DFT results

* titanium tin sulfide (TiSnS₄) in Imma, (1 1 0) surface, t_film = 7.5 Å: r²SCAN electron affinity 5.51 eV